Simulation summary

Crystal, Symmetry, Method, Remark, Electron effective mass [m_e]
ordered Cs0.5Na0.5GeF3, "Pm, no. 6", DFT-r2SCAN, -, 1.00
ordered Mg0.25Cd0.5Hg0.25Se, "Amm2, no. 38", r2SCAN+D3(BJ), -, 0.09
In2AlP2As, Cm, AK13, -, 0.17
Ca2CdP2, "P3m1, no. 156", DFT (LDA), -, 0.09
ordered LaAlSe0.5S1.5, "Pm, no. 6", DFT-r2SCAN, -, 1.65
Zr2HgI2Br2, "C2/m, no. 12", DFT-r2SCAN, -, 0.95
ordered Cd0.5Hg0.5Sb2S4, "C2/m, no. 12", r2SCAN+D3(BJ), -, 0.31
MgZn2P2, "P-3m1, no. 164", DFT-PBEsol, -, 0.21
SbInSe3, "P2_1/m, no. 11", DFT (LDA), doubtful: the gap is so narrow that the bands may be inverted, 0.15
AgNaSn2Cl6, "R3, no. 146", SG4, -, 1.09
ordered Ca2NBr0.5I0.5, "R-3m, no. 166", DFT (LDA), -, 0.51
Sr2Zr3O8, C2/m, EV93, -, 1.35
ordered In0.5Al0.5As0.25Sb0.75, "P-4m2, no. 115", DFT-r2SCAN, -, 0.06
Sr2YAgS4, P2/m, DFT-HSE06, -, 0.47
ordered MgSiP0.5Sb0.5As, "C2, no. 5", r2SCAN+rVV10, -, 0.30
Li2LaGaO4, I-42m, DFT-r2SCAN, -, 0.56
AgPbInS3, "Cm, no. 8", DFT-PBEsol, doubtful, 0.43
CaSrMgMoO6, "F-43m, no. 216", DFT-PBEsol, -, 1.00
CsVCl6, "F-43m, no. 216", DFT-PBEsol, -, 2.21
In3Ga2Al2As7, "R3m, no. 160", DFT-r2SCAN, -, 0.05
Pb3SrO4, "Cmmm, no. 65", HISS, doubtful, 0.17
Hg3PI3, "Pm, no. 6", DFT-PBEsol, -, 0.10
MgLa2HfO6, "R-3, no. 148", DFT-PBEsol, -, 2.19
BaB2SiTe6, "P1, no. 1", DFT-r2SCAN, doubtful, 0.56
ordered Li3As0.5Sb0.5, "P-6m2, no. 187", WC, -, 0.28
Rb2MgZnSTe2, "Cm, no. 8", DFT-r2SCAN, doubtful, 0.27
ordered Na1.5Li0.5Te, "P-4m2, no. 115", BEEF-vdW, -, 0.23
ordered ZnGe0.5Si0.5Sb0.5As1.5, "P1, no. 1", DFT-PBEsol, -, 0.14
CsIrSe2, "P6_3/mmc, no. 194", DFT-HSE06, -, 0.32
Li2TaNbO6, Imm2, SOGGA, -, 0.56
KAuF6, "R-3, no. 148", DFT-r2SCAN, doubtful: two programs disagree under PBEsol, 5.56
Ca3SrNb2O9, "P-3m1, no. 164", DFT-PBEsol, -, 0.73